Within GGA-PBE, the V_Pb× defect in PbCdSeTe (R3m, No. 160) (-0.5% biaxial strain in the (0001) plane, 28-atom supercell) is found to have an average outward relaxation of the first-neighbor shell around the defect of 0.099 Å and a maximum change in position of a host atom of 0.168 Å.
The V_Se× defect in TlBiSe2 (R-3m, No. 166) (periodic cell with 28 atoms) was studied in GGA-PBEsol, where its average outward relaxation of the first-neighbor shell around the defect equals -0.083 Å and its maximum change in position of a host atom equals 0.142 Å.
Within r²SCAN, a neutral S vacancy (site 1 of 3) in Zn4S3Se (P3m1) (32-atom cell) is found to have an average outward relaxation of the first-neighbor shell around the defect of -0.218 Å and a maximum change in position of a host atom of 0.575 Å.
Within GGA-PBEsol, the V_N× defect (site 4 of 6) in Ga5AlN6 (P3m1, No. 156) (periodic cell with 48 atoms) is found to have an average outward relaxation of the first-neighbor shell around the defect of -0.071 Å and a maximum change in position of a host atom of 0.099 Å.
Within GGA-PBE, the V_Cu× defect in L11 PtCu (R-3m, No. 166) (periodic cell with 32 atoms) is found to have an average outward relaxation of the first-neighbor shell around the defect of -0.019 Å and a maximum change in position of a host atom of 0.022 Å.
A neutral Zn-on-Te antisite in ZnTe (I-4m2) (under -1% of biaxial strain in the (001) plane, 32-atom cell) was studied in GGA-PBE, where its average outward relaxation of the first-neighbor shell around the defect equals -0.228 Å and its maximum change in position of a host atom equals 0.696 Å.
Within r²SCAN, the V_O× defect (site 5 of 6) in Pb3ZrTi2O9 (Pmm2, No. 25) (periodic cell with 30 atoms) is found to have an average outward relaxation of the first-neighbor shell around the defect of 0.005 Å and a maximum change in position of a host atom of 0.125 Å.
Within r²SCAN+rVV10, a neutral Se vacancy in PdSe2 (Pbca) (24-atom cell) is found to have an average outward relaxation of the first-neighbor shell around the defect of 0.000 Å and a maximum change in position of a host atom of 0.140 Å.
Within r²SCAN, the V_Ga× defect (site 1 of 5) in Ga5AlSb6 (P3m1, No. 156) (periodic cell with 36 atoms) is found to have an average outward relaxation of the first-neighbor shell around the defect of -0.255 Å and a maximum change in position of a host atom of 0.306 Å.
The Sn_Ag× defect in Li2AgSn (Fm-3m, No. 225) (periodic cell with 32 atoms) was studied in GGA-PBE, where its average outward relaxation of the first-neighbor shell around the defect equals 0.052 Å and its maximum change in position of a host atom equals 0.056 Å.
The Co_Nb× defect in TiNbCo4 (F-43m, No. 216) (periodic cell with 24 atoms) was studied in GGA-PBEsol, where its average outward relaxation of the first-neighbor shell around the defect equals -0.053 Å and its maximum change in position of a host atom equals 0.213 Å.
Within r²SCAN, the Pb_Se× defect in Pb3HgSeTe3 (Amm2, No. 38) (periodic cell with 32 atoms) is found to have an average outward relaxation of the first-neighbor shell around the defect of 0.121 Å and a maximum change in position of a host atom of 0.272 Å.
Within LDA, the V_Al× defect in Ga2AlP3 (P3m1, No. 156) (periodic cell with 24 atoms) is found to have an average outward relaxation of the first-neighbor shell around the defect of -0.156 Å and a maximum change in position of a host atom of 0.190 Å.
Within r²SCAN, the Te_Hg× defect (site 1 of 2) in ZnCd2Hg3S3Te3 (Cm, No. 8) (periodic cell with 36 atoms) is found to have an average outward relaxation of the first-neighbor shell around the defect of 0.110 Å and a maximum change in position of a host atom of 0.292 Å.
The V_Mg× defect (site 2 of 2) in Mg4GeSiO8 (P3m1, No. 156) (periodic cell with 28 atoms) was studied in r²SCAN, where its average outward relaxation of the first-neighbor shell around the defect equals 0.072 Å and its maximum change in position of a host atom equals 0.082 Å.
The Nb_Ta× defect (next to 12 Co, 1 Nb and 3 Ti) in TiTa2NbCo8 (P3m1, No. 156) (periodic cell with 36 atoms) was studied in GGA-PBEsol, where its average outward relaxation of the first-neighbor shell around the defect equals 0.002 Å and its maximum change in position of a host atom equals 0.015 Å.
The V_Al× defect (5-fold site) in AlBN2 (Cm, No. 8) (32-atom supercell, -0.5% in-plane biaxial strain, (001)-oriented in the ordered crystal's frame) was studied in GGA-PBE, where its average outward relaxation of the first-neighbor shell around the defect equals 0.009 Å and its maximum change in position of a host atom equals 0.550 Å.
Within rev-vdW-DF2, the V_S× defect in 2H-WS2 (P63/mmc, No. 194) (periodic cell with 24 atoms) is found to have an average outward relaxation of the first-neighbor shell around the defect of -0.044 Å and a maximum change in position of a host atom of 0.052 Å.
The V_B× defect in AlB2-type MnB2 (P6/mmm, No. 191) (periodic cell with 24 atoms) was studied in GGA-PBE, where its average outward relaxation of the first-neighbor shell around the defect equals -0.042 Å and its maximum change in position of a host atom equals 0.042 Å.
Within GGA-PBE, the V_Cl× defect in ordered AgBr0.75Cl0.25 (Pm-3m, No. 221) (periodic cell with 32 atoms) is found to have an average outward relaxation of the first-neighbor shell around the defect of 0.126 Å and a maximum change in position of a host atom of 0.335 Å.
A neutral Se vacancy (site 2 of 3) in HfSnSSe3 (P3m1) (24-atom cell) was studied in r²SCAN+D3(BJ), where its average outward relaxation of the first-neighbor shell around the defect equals 0.015 Å and its maximum change in position of a host atom equals 0.606 Å.
Within r²SCAN, a neutral Si vacancy (10-fold site) in Ta5Si3 (Fmmm) (32-atom cell) is found to have an average outward relaxation of the first-neighbor shell around the defect of -0.012 Å and a maximum change in position of a host atom of 0.068 Å.
A neutral F vacancy in YTeF (R-3m) (24-atom cell) was studied in GGA-PBEsol, where its average outward relaxation of the first-neighbor shell around the defect equals -0.271 Å and its maximum change in position of a host atom equals 0.648 Å.
A neutral P vacancy in Al4PAs2Sb (Pmm2) (32-atom cell) was studied in GGA-PBEsol, where its average outward relaxation of the first-neighbor shell around the defect equals -0.217 Å and its maximum change in position of a host atom equals 0.431 Å.
The Te_Se× defect (site 2 of 3) in Hf4S2Se3Te3 (P3m1, No. 156) (periodic cell with 36 atoms) was studied in PBE+D3(BJ), where its average outward relaxation of the first-neighbor shell around the defect equals 0.074 Å and its maximum change in position of a host atom equals 0.085 Å.
The V_N× defect (site 1 of 8) in Y2ScAlN4 (R3m, No. 160) (periodic cell with 48 atoms) was studied in GGA-PBE, where its average outward relaxation of the first-neighbor shell around the defect equals 0.067 Å and its maximum change in position of a host atom equals 0.068 Å.
Within GGA-PBEsol, a neutral Sb-on-Bi antisite in BiSb (R3m) (32-atom cell) is found to have an average outward relaxation of the first-neighbor shell around the defect of -0.044 Å and a maximum change in position of a host atom of 0.073 Å.
Within GGA-PBEsol, the V_Pt× defect in L11 PtPd (periodic cell with 32 atoms) is found to have an average outward relaxation of the first-neighbor shell around the defect of -0.057 Å and a maximum change in position of a host atom of 0.066 Å.
Within GGA-PBEsol, the V_Ta× defect in Ti2TaAl5 (P4/mmm, No. 123) (periodic cell with 32 atoms) is found to have an average outward relaxation of the first-neighbor shell around the defect of -0.035 Å and a maximum change in position of a host atom of 0.051 Å.
Within r²SCAN+D3(BJ), the Ti_Hf× defect in Hf2TiS6 (C2/m, No. 12) (periodic cell with 27 atoms) is found to have an average outward relaxation of the first-neighbor shell around the defect of -0.077 Å and a maximum change in position of a host atom of 0.080 Å.
A neutral N-on-C antisite in Ti4CN3 (Pmmm) (32-atom cell) was studied in LDA, where its average outward relaxation of the first-neighbor shell around the defect equals 0.013 Å and its maximum change in position of a host atom equals 0.015 Å.
Within GGA-PBEsol, the V_Cd× defect in zincblende CdS (periodic cell with 32 atoms) is found to have an average outward relaxation of the first-neighbor shell around the defect of -0.139 Å and a maximum change in position of a host atom of 0.139 Å.